DFT results

Compound; Symmetry; System; Theory; Result; observed
Sc3B5C; P-62m; -; r2SCAN; "rigidity modulus 216 GPa; elastic modulus 482 GPa"; -
Ca12Se3F20; C2/m; -; r2SCAN; heat of formation -3.9 eV per atom; -
Pb4La4Ti7O24; P-3; -; r2SCANh; "theoretical smallest direct band-gap energy Eg,dir 3.50 eV; theoretical band-gap energy (incl. SOC) 3.40 eV; ρ 7.31 g/cm3; energy above the lowest-energy combination of other phases 31 meV/atom"; -
Li2Ni3SiO6; C2/m; -; r2SCAN; heat of formation -1.9 eV per atom; -
LiSiC2; P-4n2; -; r2SCAN; "ρ 1.61 g/cm3; cohesive energy per atom 4.96 eV per atom"; -
4H-AlN; P63mc; -; r2SCAN; bulk modulus B 211 GPa; AlN (wurtzite, P63mc): bulk modulus = 202 GPa
GaSiTe; R-3m; -; optB86b-vdW; mean atomic volume 27 A^3/atom; -
La2RuN3; Immm; -; r2SCAN+rVV10; bulk modulus B 163 GPa; -
CaB4O7; Pmn21; -; r2SCAN; heat of formation -2.8 eV per atom; CaB4O7 (amorphous): formation enthalpy = -786.2 kcal/mol (298 K, glass)
MnCd2In4Pb2; Immm; -; r2SCAN; "ρ 8.34 g/cm3; cohesive energy per atom 2.21 eV per atom; DOS at EF 0.451 per eV per atom"; -
Be2Si9S20; I-42m; -; HSE06; heat of formation -0.8 eV per atom; -
CsBaBi2O6; Fm-3m; -; r2SCAN+rVV10; mean atomic volume 16 A^3/atom; -
LiCa4GaAs4; Cm; -; r2SCAN; theoretical smallest direct band-gap energy Eg,dir 0.63 eV; -
Ta2OsAl3; P63/mmc; -; PBEsol; "rigidity modulus 110 GPa; elastic modulus 280 GPa"; -
Bi5Ir2O12; C2/m; -; r2SCAN; mean absorption cross section per unit volume of a small sphere in water at wavelengths from 400 to 700 nm 6.3 μm² per μm³; -
Co7ZnB4; Amm2; -; r2SCAN; "energy above the lowest-energy combination of other phases 70 meV/atom; DOS at EF 0.47 per eV per atom"; -
Ta2Zn3Al14Si; P4/mmm; -; r2SCAN; net magnetization 0.0 Bohr magnetons per atom; -
YSbS3; Pnma; -; TASK; theoretical direct–fundamental bandgap difference (TASK) 0.12 eV; -
LiLaPt2O4; P42/mmc; -; r2SCAN; "ρ 9.96 g/cm3; energy above the lowest-energy combination of other phases 57 meV/atom; cohesive energy per atom 5.37 eV per atom"; -
ordered RbBr0.5Cl2.5 (11-20); R-3m; -; r2SCAN+rVV10; E_vac − E_VBM 6.7 eV; -
ZnSnO2; Pmn21; -; HSE06; "HSE06 Fermi surface complexity factor for electrons 2.2; effective mass m* of electrons along the axis of smallest mass from the HSE06 hybrid functional 0.48 m0; me* (HSE06, heaviest direction) 1.01 m0; smallest HSE06-calculated vertical energy difference between the electron band and the next band near the CB edge 1.04 eV; assured electron Fermi-surface complexity factor Nv*K* at the HSE06 level 2.2; assured DOS mass md* for electrons from HSE06 1.00 m0"; -
(NS2)(AsF6); C2/m; (31-1) surface; r2SCAN+rVV10; E_surf 0.2 J/m2; -
La2BiAl3O9; Cc; -; a learned potential, harmonic, on a structure that the potential relaxed and DFT didn't; "lowest Γ-point optical phonon frequency from a machine-learned potential (negative if imaginary) -16 cm^-1; highest zone-centre mode wavenumber from an ML force field neglecting LO/TO splitting 784 cm^-1; lowest vibrational wavenumber among modes that double the unit cell (machine-learned force field, negative when imaginary) 44 cm^-1; phonon ω_max (MLIP) 786 cm^-1"; -
Cr4AlB4 (121); Immm; spin-unpolarized; PBEsol; electron work function 4.9 eV; -